First-principles data

Crystal & Symmetry & System & Method & Ionization potential [eV] \\
\hline
NbFr$_{2}$SeBr$_{5}$ & I4mm & (100) surface, 7.6 Å film & PBEsol & 6.02 \\
ZrRb$_{2}$Cl$_{4}$Br$_{2}$ & C2/m & (010) surface, 10.9 Å film & PBEsol & 6.92 \\
Y2ScN3 & Immm & (010) surface, 9.5 Å film & HISS & 4.00 \\
HgCs$_{2}$F$_{6}$ & Fm$\bar{3}$m & (110) surface, 6.4 Å film & r2SCAN+SOC & 7.41 \\
SiTe2 & - & neutral Te vacancy (site 2 of 2) in a sheet, 24-atom cell & HSE06 & 5.64 \\
ZrS$_{2}$I$_{2}$ & C2/m & 2D slab, 4 layers & TASK & 6.34 \\
OsBaF$_{6}$ & R$\bar{3}$ & (11$\bar{2}$0) surface, 7.5 Å film & HISS & 7.67 \\
K$_{5}$RbP$_{2}$ & P3m1 & (11$\bar{2}$0) surface, 11.3 Å film & vdW-DF-cx & 1.31 \\
Na$_{2}$H$_{6}$PtO$_{6}$ & P$\bar{3}$ & 2D slab, 2 layers & TASK & 4.75 \\
Ca$_{3}$BaSe$_{4}$ & P4/mmm & (110) surface, 15.3 Å film & HSE06 & 4.91 \\
BiAgF$_{4}$ & P4/mmm & (101) surface, 13.0 Å film & r²SCAN & 6.31 \\
Ca2MgO3 & Immm & (001) surface, 14.6 Å film & HSE06 & 4.10 \\